| compound | symmetry | case | theory | result |
|---|---|---|---|---|
| orthorhombic CaTiO3 | - | - | HSE06 hybrid DFT | BTE-calculated κ_latt in the direction of easiest heat flow at room temperature (DFT-HSE06) 3.17 W/m-K |
| ordered ZnSe0.75S0.25 | P-43m | temperature: 300 | HSE06 hybrid DFT | BTE-calculated κ_latt in the direction of easiest heat flow at room temperature (DFT-HSE06) 15.90 W/m-K; isotropic average of κl at room temperature in the absence of isotopic disorder (HSE06 Boltzmann transport calculation) 16.58 W/m-K; relative contribution of four-phonon processes to the scattering of heat-carrying modes at room temperature, from the Boltzmann transport equation with HSE06 13.0 %; cutoff MFP giving half of the total lattice thermal conductivity at room temperature by the BTE with the HSE06 hybrid functional 194.3 nm; κL along a at room temperature (HSE06, BTE) 15.90 W/m-K; lattice contribution to the thermal conductivity along b at room temperature (Boltzmann transport, HSE06 hybrid functional) 15.90 W/m-K |
| TlGe3SbTe5 | R3m | temperature: 300 | HSE06 hybrid DFT | BTE-calculated κ_latt in the direction of easiest heat flow at room temperature (DFT-HSE06) 0.92 W/m-K; isotropic average of κl at room temperature in the absence of isotopic disorder (HSE06 Boltzmann transport calculation) 0.74 W/m-K; relative contribution of four-phonon processes to the scattering of heat-carrying modes at room temperature, from the Boltzmann transport equation with HSE06 16.2 %; cutoff MFP giving half of the total lattice thermal conductivity at room temperature by the BTE with the HSE06 hybrid functional 3.4 nm; κL along a at room temperature (HSE06, BTE) 0.92 W/m-K; lattice contribution to the thermal conductivity along b at room temperature (Boltzmann transport, HSE06 hybrid functional) 0.92 W/m-K |
| MgAu2O4 | I41/amd | - | HSE06 hybrid DFT | BTE-calculated κ_latt in the direction of easiest heat flow at room temperature (DFT-HSE06) 44.03 W/m-K |